compound  symmetry  case  functional  remark  result  measured
Al<sub>3</sub>B<sub>2</sub>In<sub>2</sub>P<sub>7</sub>  R3m, no. 160  on the lattice of In2B2Al3As7  TM  -  calculated band gap 0.15 eV  -
Gd<sub>2</sub>NiZn<sub>3</sub>  Pmm2, no. 25  -  DFT (r2SCAN)  -  ΔH<sub>f</sub> -0.36 eV per atom  -
anti-NiAs-type NNb  -  +3% uniaxial strain along [11-20], other dimensions held  HISS+SOC  -  calculated band gap 0.00 eV  unstrained NNb (phase not stated): band gap 0 eV (a metal, no gap)
Ti4MnPd3  P4/mmm  -  hybrid DFT (HSE06)  doubtful: it includes the strain energy of another functional's geometry  ΔH<sub>f</sub> -0.35 eV per atom  -